rhombohedral BiFeO3 in R3c, Li substituting for Bi, 1 in 8 by r2SCAN+rVV10 → substitutional energy 0.41 eV
SnGe₁₁ in P4̄m2, P_Ge (site 1 of 6), 1 in 44 by r2SCAN (remark: doubtful) → substitutional energy 0.49 eV
Zr₄MoIn₃ in P4/mmm, Hf_Zr (13-fold site), 1 in 16 by PET-MAD-S 1.6 (machine-learned potential) → substitutional energy 0.02 eV
CdHgZn₂Se₄ in P1, Cu_Zn (site 2 of 2), 1 in 8 by r2SCAN → substitutional energy 1.72 eV
SnGe₂Si₅ in Pmm2, Ga_Ge (site 2 of 2), 1 in 8 by PBEsol → substitutional energy 0.39 eV
Sn₄SbAs₂ in I4̄2m, In_Sb, 1 in 5 by mBEEF (remark: doubtful: it includes the strain energy of another functional's geometry) → substitutional energy -0.15 eV
Ti4Mo2Si5 in C2/c, Ge substituting for Si (next to 4 Mo, 3 Si and 3 Ti), 1 in 20 by r2SCAN → substitutional energy 0.50 eV
RuPd₇ in Fm3̄m, Mn_Ru, 1 in 4 by r2SCAN (remark: doubtful) → substitutional energy -2.12 eV
Rb3NaW2O8 in P-3m1, As substituting for O (2-fold site), 1 in 16 by HSE06 (remark: doubtful: it includes the strain energy of another functional's geometry) → substitutional energy 5.29 eV
YPdZn in P31m, Au_Zn, 1 in 9 by HSE06 → substitutional energy -0.44 eV
EuPtGe in P2₁3, Sr_Eu, 1 in 8 by PBEsol → substitutional energy 0.19 eV
TiCu2Al in Fm-3m, Cr substituting for Cu, 1 in 16 by AM05 (remark: doubtful: it includes the strain energy of another functional's geometry) → substitutional energy 0.65 eV
MgInAlSe₄ in I4̄, Ge_Al, 1 in 8 by PBEsol → substitutional energy 2.36 eV
breyite (CaSiO₃), Se_O (site 1 of 9), 1 in 36 by LDA (remark: doubtful: it includes the strain energy of another functional's geometry) → substitutional energy 5.53 eV
MgTa₂O₆ in P4₂/mnm, Sn_Ta, 1 in 8 by HSE06 (remark: doubtful: it includes the strain energy of another functional's geometry) → substitutional energy 7.50 eV
TiNb7 in I4/mmm, Hf substituting for Nb (site 1 of 3), 1 in 28 by PET-MAD-S 1.6 (machine-learned potential) → substitutional energy 0.28 eV
MoVSn2S8 in P3m1, Te substituting for S (site 2 of 8), 1 in 32 by rVV10 → substitutional energy 1.08 eV
Hf3Pd3Zn2 in P63/mcm, Ni substituting for Zn, 1 in 8 by r2SCAN+rVV10 → substitutional energy 0.71 eV
Mo₃GaSe₃ in P6₃/m, Al_Ga, 1 in 4 by HSE06 (remark: doubtful: it includes the strain energy of another functional's geometry) → substitutional energy 0.69 eV
A15 Nb₃In, Mn_In, 1 in 8 by PBEsol (remark: doubtful) → substitutional energy -0.08 eV
NaBS₂ in R3̄c, Se_S (2-fold site), 1 in 24 by HSE06 → substitutional energy 0.64 eV
EuPt₄In in F4̄3m, Sr_Eu, 1 in 4 by r2SCAN → substitutional energy 0.64 eV
MoAl₅ in P6₃22, Sb_Mo, 1 in 8 by r2SCAN+SOC (remark: doubtful: it includes the strain energy of another functional's geometry) → substitutional energy 4.59 eV
TiPt3S3Se5 in Cm, Bi substituting for Se (site 5 of 5), 1 in 10 by r2SCAN+D3(BJ) → substitutional energy 0.84 eV